Calculated properties

With r²SCAN ΔSCF, we obtain for Al on Ti's site next to Mg on Ti's site in rutile TiO2 in P42/mnm (charge -3, atom: Al with 6 O at 1.87 to 1.95 Å, part of the defect) (remark: such values missed their lab check, which had only other elements) a core-level Al 2p binding-energy shift (relative to Al on Ti's site at charge -1) of -0.13 eV, an initial-state part of the Al 2p shift (relative to Al on Ti's site at charge -1) of -0.14 eV and a final-state (screening) part of the Al 2p shift (relative to Al on Ti's site at charge -1) of 0.01 eV.
With r²SCAN+rVV10 + harmonic transition-state theory on rescaled rev-vdW-DF2 geometries and vibrations, we obtain for N penetration into stepped Mo(321) (3 N adatoms per cell (5.4 per nm²), the least tightly bound one going from its lowest-energy absorbed state up to 2.15 Å deep to the lowest-energy one 2.15–4.3 Å deep, the rest staying on the surface) (remark: not checked against measurements) a log10 of the rate constant in s⁻¹ (200 °C) of -5.5, a log10 of the rate constant in s⁻¹ (300 °C) of -2.2 and a log10 of the rate constant in s⁻¹ (400 °C) of 0.0.
With LDA on PBEsol geometries, we obtain for randomly distributed Al vacancies in Al$_{2}$Sc in Fd$\bar{3}$m (5.9 defects per 100 lattice sites, i.e. 9% of the Al sublattice) a density of states at the Fermi level of 0.80 states/(eV atom).
With HSE06, we obtain for C on N's site in a stack of monoclinic HfO2(010) between TiN(001) electrodes with 7.5 more O per nm² (in the electrode's outer plane at interface 1, at a site bonded to 5 Ti, 9.4×10¹³ per cm²) (remark: one site in one model) a Bader charge of the C atom of -1.70 e.
Calculations on a zirconium substitutional on lanthanum complexed with a native oxygen interstitial in A-lanthanum(III) oxide (charge 0, spin 1/2, about Cs symmetry, nucleus: La with 7 O at 2.37 to 2.72 Å, 2.42 Å from the atom with the most spin) with DD-PBE0 on HSE06 geometries (remark: this charge is never the stable one; the isotropic part lacks core polarization) yield an isotropic ¹³⁹La hyperfine coupling a of 61.6 MHz and an axial ¹³⁹La hyperfine coupling b (A∥ = a + 2b) of 21.1 MHz.
With RPBE//rev-vdW-DF2, we obtain for HCl* → Cl* + H* on Si-terminated NbSi$_{2}$(10$\bar{1}$2) with 5.2 Cl/nm² preadsorbed (supercell area of 1.53 nm²) (remark: the clean surface's value is doubtful) an energy of the transition state less that on the clean surface, both relative to the gas of 0.29 eV.
Calculations on Zn migration by the vacancy mechanism in V2N in P-31m (on V's site, paired with a vacancy of V) with RPBE on r²SCAN geometries (remark: not checked against measurements; a structure wasn't relaxed in its final electronic state; activation energies built on it missed their lab check) yield a migration barrier (within the (001) plane) of 2.53 eV, a upper bound on the migration barrier (in all three dimensions) of 2.70 eV and a top of the highest hop in which the guest moves (above the lowest guest-vacancy pair) of 0.49 eV.
With CCSD(T)//ωB97X-D3(BJ), we obtain for the gas-phase dissociative electron attachment e⁻ + CuCp(N2) → Cu(N2) + Cp⁻ (remark: not checked against measurements; some of this molecule's thresholds have a large triples correction; a ligand is only loosely held, with no true bond) a thermochemical threshold energy at 0 K of 2.05 eV.
With HSE06 on r²SCAN geometries, we obtain for the P vacancy at the In core of the 90° Shockley partial in InP in F-43m (Burgers vector 1/6⟨112⟩, line along ⟨110⟩, glide plane (111), core structure: glide set, with the double-period reconstruction, one defect per 16.7 Å of line) (remark: the same calculation in r2SCAN missed its lab check in Si; includes the potential of a charged line, which depends on the cell) a binding energy to the dislocation (positive if they attract, charge +1) of 1.54 eV.
With transition-state theory on PBEsol with r²SCAN+rVV10's prefactor, we obtain for Ta_1 on Pt(100) (remark: the same calculation in r2SCAN+rVV10 missed its lab check on barriers; the adatom is metastable, as it's lower once it enters or rearranges the surface; the prefactor is assumed, and may be tenfold off) a rate per path of exchange with a surface atom (25 °C) of 8.6e+07 s⁻¹, a rate per path of exchange with a surface atom (100 °C) of 6.9e+08 s⁻¹, a rate per path of exchange with a surface atom (250 °C) of 7.4e+09 s⁻¹ and a rate per path of exchange with a surface atom (400 °C) of 2.7e+10 s⁻¹.
With r²SCAN+rVV10, we obtain for a C atom (in C5H13O2Si; bonded to 3 H and C) of reacted Si(nPr)(OMe)3 (split into C5H13O2Si (on W) and CH3O (on W)) on bare W(110) (coverage 0.67 per nm²) (remark: other products may be lower) a bond length C-H of 1.09 Å, a bond length C-C of 1.52 Å and a height above the adsorbate-free surface's top heavy atom of 5.5 Å.
Calculations on the recoil ejection of O from the surface of fluorinated ($\bar{1}$11)-oriented surface of monoclinic-phase HfO$_{2}$ with fluorine at 18.3 atoms per square nanometre (O sitting 2.94 Å below the top atom, 4-fold coordinated to substrate Hf, kicked straight out along the normal, lateral cell area 1.31 nm², 0 K) with r²SCAN molecular dynamics (remark: not checked against measurements) yield an outward kinetic energy left to the O once it has escaped (estimated after a recoil of 18.95 eV) of 0.12 eV, an outward kinetic energy left to the O once it has escaped (estimated after a recoil of 19.77 eV) of 1.76 eV and an outward kinetic energy left to the O once it has escaped (estimated after a recoil of 21.52 eV) of 6.04 eV.
With HSE06 ΔSCF on r²SCAN+rVV10 geometries, we obtain for an O atom (in C6H15O6Si; bonded to C and Si; accepting an H bond from O; one of 3 alike) of the adsorbed product of the step O-Si(OEt)3* + O3 → O-Si(OEt)2(OCHMe-OOOH)* (earlier: Si(OEt)4 binds at O-H and loses OEt as EtOH) on (101) surface of α-cristobalite SiO$_{2}$ with a single-silanol density of 4.9 nm⁻² (coverage 0.61 × 10¹⁴ cm⁻²) (remark: its lab check passed, but had no case like this; the product may have lower forms) a core-level O 1s binding energy (from the vacuum level of the adsorbate-free surface, calibrated to one measured line) of 538.39 eV and a core-level O 1s binding-energy shift (relative to the substrate's own line) of 0.44 eV.
With r²SCAN+rVV10, we obtain for the reaction Si-O + H2 → Si-H + H-O of one molecule with one Si-O bond in amorphous La2Si2O7 (at one 1.64 Å bond picked for a low product, with the attacked Si bonded to 4 O, and the leaving O to 1 Si and 2 La at angles of 96° and 108° to the bond) (remark: this method missed its lab check on reaction energies; a learned potential made the glass; other bonds change too; the search is unsure in glasses with a metal) a reaction energy (from the free gas and the empty glass, negative if favourable) of 0.36 eV.
Calculations on an In atom (bonded to 6 O; 2.71 Å from the defect) at interstitial H (charge +1; as a hydroxyl; nearest metals Ga at 2.5 Å, In at 2.7 Å, Zn at 2.8 Å, Ga at 3.1 Å and In at 3.1 Å) in amorphous In-Ga-Zn oxide (In:Ga:Zn = 3:2:1) with r2SCAN (remark: not checked against measurements; a learned potential made the glass; includes a lasting rearrangement of the glass; without the cell's charged background, about 0.2 eV higher per unit of positive charge; with the core hole its sign may differ) yield an initial-state In 1s binding-energy shift (relative to its element's mean in the defect-free film) of -0.17 eV and an initial-state In 1s binding-energy shift (relative to the same atom without the defect) of -0.01 eV.
With binary-encounter-Bethe (BEB) theory on G0W0 levels//ωB97X-D3(BJ), we obtain for gaseous Al(allyl) (name: (allyl)aluminium) (remark: not checked against measurements) an electron-impact ionization rate coefficient (Maxwellian electrons, kT = 2 eV) of 1e-15 m³/s, an electron-impact ionization rate coefficient (Maxwellian electrons, kT = 3 eV) of 5.7e-15 m³/s, an electron-impact ionization rate coefficient (Maxwellian electrons, kT = 5 eV) of 2.7e-14 m³/s and an electron-impact ionization rate coefficient (Maxwellian electrons, kT = 10 eV) of 1.1e-13 m³/s.
With r2SCAN, we obtain for Rh interstitial in a-As$_{2}$Se$_{3}$ (q = +3, average of the lowest-energy sites of the cells) (remark: a learned potential made the glass; the guest binds to a flaw of the glass in some cells) a Bader charge of Rh of 0.18 e and a net spin moment of 0.0 μB.
With DD-PBE0 on HSE06 geometries, we obtain for a hafnium substitutional on aluminum complexed with a hafnium substitutional on aluminum in sapphire (aluminium oxide) (charge +1, spin 1/2, about D3 symmetry, nucleus: Al with 6 O at 1.84 to 1.97 Å, 3.27 Å from the atom with the most spin, mean of 6 alike) (remark: the isotropic part lacks core polarization) an isotropic ²⁷Al hyperfine coupling a of 0.66 MHz and an axial ²⁷Al hyperfine coupling b (A∥ = a + 2b) of 0.30 MHz.
With r²SCAN+rVV10//rev-vdW-DF2, we obtain for H$_{2}$ on Si-terminated NiSi$_{2}$(111) with 13.0 Ni atoms per nm² preadsorbed (supercell area of 1.15 nm²) (remark: the same calculation in rev-vdW-DF2 missed its lab check on clean surfaces) an adsorption energy (negative if bound) of -0.70 eV.
Calculations on monoclinic (P21/c) ZrO$_{2}$ where Y occupies 3.12% of the cation sites and Cl occupies 1.56% of the anion sites (zero stress, one Zr$_{31}$YO$_{63}$Cl special quasirandom structure (SQS)) with HSE06 (remark: not checked against measurements) yield a calculated band gap (counting any defect levels) of 5.24 eV.
Calculations on the P21/c monoclinic phase of HfO$_{2}$ with Sc dopants on 6.25% of cation sites and V co-dopants on 6.25% (zero stress, one Hf$_{28}$Sc$_{2}$V$_{2}$O$_{64}$ special quasirandom structure (SQS)) with r²SCAN+rVV10 (remark: not checked against measurements) yield a calculated band gap (counting any defect levels) of 2.01 eV.
With HSE06-D3(BJ)//r²SCAN+rVV10, we obtain for the ligand transfer F* + AlCl(CH3)2 → CH3* + AlFCl(CH3), which hands CH3 to a top Sc atom (originally bonded to 5 F; already with 2 CH3 in place of as many F) on 5-coordinated surface site of ScF$_{3}$ (100) (1.62 nm² supercell) (remark: not checked against measurements; other bonds change too) a reaction energy (from the separated reactants to the adsorbed products, before desorption) of 0.25 eV.
Calculations on the gas-phase addition RuOF4 + HF → Ru(OH)F5 with PBE0-D3(BJ)//ωB97X-D3(BJ) (remark: not checked against measurements; spin-contaminated) yield an activation enthalpy at 298 K (from separated reactants, singlet path) of 145.0 kJ/mol.
Calculations on the pre-reaction complex of the gas-phase protolysis Hf(OH)I$_{3}$ + H$_{2}$O → Hf(OH)$_{2}$I$_{2}$ + HI (multiplicity: singlet) with ωB97X-D3(BJ) yield an entropy at 298 K and 1 bar relative to the separated reactants of -133.2 J/(mol K) and a total Hirshfeld charge on the first reactant's atoms of -0.19 e.